First-principles data

Calculations on ZrCdAg2 [#119] with r2SCAN-L yield a heat of formation of 0.01 eV atom⁻¹.

Calculations on K2CdSnS4 [#121] (+1.5% biaxial strain in the (110) plane) with PET-MAD-S 1.6 (machine-learned potential) yield a mean atomic volume of 26.0 Å³/atom.